Computed values

| Crystal | Space group | Method | ΔE_f [eV/atom] |
|---|---|---|---|
| hexagonal ScZr2Ga6 | P6/mmm | DFT (PBEsol) | -0.56 |